{"formula": "MnP-type WP(001) slab", "case": "6.2 Å thick", "xc": "PET-OMAD-S (machine-learned potential)", "surface energy per unit area [J/m^2]": 2.35}
{"formula": "CrTe(001) slab", "sg": "Fm3̄m, #225", "case": "17.2 Å thick", "xc": "GGA-PBE", "surface energy per unit area [J/m^2]": 0.31}
{"formula": "RbO₃Cl(112̄0) slab", "sg": "R3m, #160", "case": "9.1 Å thick", "xc": "GGA-PBEsol", "surface energy per unit area [J/m^2]": 0.21}
{"formula": "CuZn2As2O8", "sg": "P-1", "case": "(001) surface, 6.3 Å film", "xc": "r²SCAN", "surface energy per unit area [J/m^2]": 0.35}
{"formula": "TiNbGe₂Si₂(100) slab", "sg": "C2, #5", "case": "8.6 Å thick", "xc": "PET-OMat-S (machine-learned potential)", "surface energy per unit area [J/m^2]": 1.58}
{"formula": "Pt2Mo-type VNi₂(001) slab", "case": "11.3 Å thick", "xc": "GGA-PBE", "remark": "doubtful: it includes the strain energy of another functional's geometry", "surface energy per unit area [J/m^2]": 2.68}
{"formula": "Ga5P2As2Sb", "sg": "I-4m2", "case": "(100) surface, 4.0 Å film", "xc": "PET-OMat-S (machine-learned potential)", "surface energy per unit area [J/m^2]": 0.45}
{"formula": "CoFe(010) slab", "sg": "Cmmm, #65", "case": "16.1 Å thick", "xc": "RPBE", "remark": "doubtful: it includes the strain energy of another functional's geometry", "surface energy per unit area [J/m^2]": 2.25}
{"formula": "Co₂GaAl₂(112̄0) slab", "sg": "P3m1, #156", "case": "6.0 Å thick", "xc": "SevenNet-0 (machine-learned potential)", "surface energy per unit area [J/m^2]": 1.50}
{"formula": "PtAu(112̄0) slab", "sg": "R3̄m, #166", "case": "8.4 Å thick", "xc": "GGA-PBEsol", "surface energy per unit area [J/m^2]": 1.84}
{"formula": "body-centered cubic V(110) slab", "case": "12.6 Å thick", "xc": "vdW-DF-C09", "surface energy per unit area [J/m^2]": 3.05, "lab value": "V (bcc, Im-3m): mean surface energy 2.5 J/m²"}
{"formula": "Cu", "sg": "Fm-3m", "case": "(001) surface, 19.6 Å film", "xc": "r²SCAN+rVV10", "surface energy per unit area [J/m^2]": 2.06, "lab value": "Cu (Fm-3m): mean surface energy 1.725 J/m² (crystal-vapor)"}